First-principles data

Formula & Functional & Si 2p shift of the right atom [eV] \\
\hline
F–Si(O)–Si–Br dimer structure & VASP (PBE, half hole) & 0.54 \\
Cl–Si(O)(O)–Si–Br dimers & VASP (PBE, half hole) & 0.88 \\
H-Si(O)-Si-F dimer (+0.5% strain) & VASP (PBE, half hole) & 0.86 \\
F–Si(O)–S–Si–CCH dimers at +1% strain & r2SCAN ΔSCF with a full core hole & 1.09 \\
Cl-Si(O)-Si-Br dimer (+0.72% strain) & VASP (PBE, initial state) & 0.45 \\